Compound & Symmetry & Functional & Unconventional spin Hall conductivity (r²SCAN, spin polarisation along the spin flow) [ħ/e S/cm] & Spin-Hall conductivity (SHC) at the r²SCAN level [ħ/e S/cm] \\
\hline
β-Mn-type Al2CMo3 & - & r2SCAN, intrinsic part, bands filled at 300 K & 0 & -226 \\
AuGeTe & Pmn21 & r2SCAN, intrinsic part, bands filled at 300 K & 155 & 95 \\